| formula | symmetry | case | functional | result |
|---|---|---|---|---|
| La₂HfVN₅(010) | Cmc2₁ | terminated by N over N | r²SCAN | calculated forbidden gap width at the crystal surface 1.25 eV |
| LaTmO₃ | Pnma | La vacancy (VLa) | r²SCAN with HSE06 band edges | ZPL (e⁻ capture at q = -2) 4.92 eV; Franck-Condon shift dFC for capture of an electron by a center of charge -2 1.20 eV; mean phonon energy ħω for electron capture at q = -2 42 meV; lower-bound estimate of the Huang–Rhys parameter S for electron trapping in charge state -2 28.5; classical electron capture barrier ΔEb (initial charge -2) 2.87 eV; photoluminescence peak energy for radiative recombination of a conduction-band electron with the defect in charge state -2 3.71 eV |
| LaPdGa₆(100) | P4/mmm | terminated by 4 Ga over LaPdGa₂ | r²SCAN | work function 4.67 eV |
| SrNiC2 | Amm2 | (102) surface, ending in 2 C over Sr, from the bulk band edges | HSE | ionization potential (IP) 2.60 eV |